Computed values

[r²SCAN] tetragonal MgNb₂Rh₃ in P4/mmm (remark: metallic, and in good metals electrons carry most of the heat): bulk/shear modulus ratio = 2.79, P-wave velocity V_P = 5.25 km s⁻¹, transverse sound velocity = 2.59 km s⁻¹, Debye-averaged speed of sound = 2.90 km s⁻¹, Debye temperature = 347 K, lower limit of lattice thermal conductivity = 0.94 W/m-K
[r²SCAN] orthorhombic Sc₅Ga₂As in Amm2 (remark: metallic, and in good metals electrons carry most of the heat): bulk/shear modulus ratio = 1.30, P-wave velocity V_P = 6.15 km s⁻¹, transverse sound velocity = 3.78 km s⁻¹, Debye-averaged speed of sound = 4.18 km s⁻¹, Debye temperature = 455 K, lower limit of lattice thermal conductivity = 1.0 W/m-K
[r²SCAN] double perovskite Sr₂CaIrO₆: bulk/shear modulus ratio = 2.13, P-wave velocity V_P = 5.78 km s⁻¹, transverse sound velocity = 3.11 km s⁻¹, Debye-averaged speed of sound = 3.47 km s⁻¹, Debye temperature = 431 K, lower limit of lattice thermal conductivity = 1.2 W/m-K
[r²SCAN] hexagonal BaRh₂Al₉ in P6/mmm (remark: metallic, and in good metals electrons carry most of the heat): bulk/shear modulus ratio = 1.46, P-wave velocity V_P = 6.32 km s⁻¹, transverse sound velocity = 3.78 km s⁻¹, Debye-averaged speed of sound = 4.18 km s⁻¹, Debye temperature = 466 K, lower limit of lattice thermal conductivity = 1.1 W/m-K